DFT results

The (10-12) facet of scandium indium phosphide Sc2InP (P6_3/mmc) was studied in r²SCAN, where its surface energy equals 1.1 J m⁻².
Within r²SCAN, the (102) facet of scandium sesquisulfide (Sc2S3) (Fddd) is found to have a surface energy of 0.7 J m⁻².